triclinic Li$_{4}$VO$_{4}$F (space group P-1)
functional: HSE06
calculated bandgap energy: 5.68 eV

NaCrO4 (space group Cmcm)
functional: r2SCAN
calculated bandgap energy: 0.60 eV

Cs2CuAuF8 (space group Immm)
functional: HSE06
calculated bandgap energy: 3.49 eV

Gd3PbC (space group Pm-3m)
functional: r2SCAN
calculated bandgap energy: 0.00 eV